Computed values

monoclinic ZrO2, lanthanum–scandium defect pair (LaZr–ScZr), charge -1, spin 1/2, about C1 symmetry, nucleus: Zr with 7 O at 2.06 to 2.23 Å, 3.11 Å from the atom with the most spin
functional: DD-PBE0 on HSE06 geometries
remark: this charge is never the stable one; the isotropic part is numerically unsure by about 3 MHz; the isotropic part lacks core polarization
isotropic ⁹¹Zr hyperfine coupling a: 4.99 MHz